DFT results

With r²SCAN+rVV10, we obtain for AlBi₂Ge₅ (Pm, No. 6) a mass density of 6.54 g/cc, an energy relative to competing phases of 50 meV/atom, a cohesive energy Ec of 3.59 eV per atom and a DOS at EF of 0.13 per eV per atom.